Computed values

Calculations on a Ga atom (bonded to 4 O; 2.62 Å from the defect) (the lower in coupling of 2 such) at interstitial H (charge -1; as H on metal; nearest metals Zn at 1.7 Å, Ga at 1.7 Å, Ga at 2.6 Å, Ga at 2.6 Å and Ga at 3.3 Å) in a-GaZnO (Ga:Zn = 5:1) with HSE06 on r2SCAN geometries (remark: such values missed their lab check; a learned potential made the glass; usually not the lowest form at this charge) yield a ⁷¹Ga quadrupole coupling constant (C_Q) of -20.4 MHz. Calculations on a Ga atom (bonded to 5 O; 3.85 Å from the defect) at interstitial H (charge -1; as H on metal; nearest metals Ga at 1.6 Å, Zn at 2.1 Å, In at 2.8 Å, Zn at 3.0 Å and Zn at 3.2 Å) in In-Ga-Zn oxide (amorphous, 1:2:1 metal atomic ratio) with HSE06 on r2SCAN geometries (remark: such values missed their lab check; a learned potential made the glass; usually not the lowest form at this charge) yield a ⁷¹Ga quadrupole coupling constant (C_Q) of -24.3 MHz. With DFT-r2SCAN, we obtain for a Ga atom (bonded to 4 O; 2.43 Å from the defect) at an O vacancy holding two H (charge +2; as one H on metal and a hydroxyl; the missing O was bonded to 1 In, 2 Ga and 1 Zn; nearest metals Ga at 1.8 Å, Ga at 2.3 Å, In at 2.4 Å, Zn at 2.8 Å and Ga at 3.4 Å) in In-Ga-Zn oxide (amorphous, 2:3:1 metal atomic ratio) (remark: such values missed their lab check; a learned potential made the glass) a ⁷¹Ga quadrupole coupling constant (C_Q) of 15.8 MHz and an EFG asymmetry parameter η of 0.64. With HSE06 on r2SCAN geometries, we obtain for a Ga atom (with a share of the trapped electrons; neighbours O at 1.86, 1.91 and 1.91 Å; nearest metal Ga at 2.41 Å; 1.0 Å from the defect) at an O vacancy with one H 2.2 Å away (charge -1; as H on metal; the missing O was bonded to 1 In and 2 Ga; the metals nearest to the vacant site are Ga at 1.0 Å, Ga at 1.8 Å, In at 2.7 Å, In at 3.0 Å and Zn at 3.4 Å) in In-Ga-Zn oxide (amorphous, 2:1:1 metal atomic ratio) (remark: such values missed their lab check; a learned potential made the glass; metals trap two of the electrons, and in HSE06 such forms are almost never as stable as charge +1; the sign means little, as η is near 1) a ⁷¹Ga quadrupole coupling constant (C_Q) of -27.8 MHz and an EFG asymmetry parameter η of 0.99.